Computed values

KMnSbI6 (space group P312), neutral Sb antisite on the I site, 27-atom simulation cell; DFT (PBEsol); total spin magnetic moment of the cell 13 μ_B; maximum site-projected spin moment 4.444 μ_B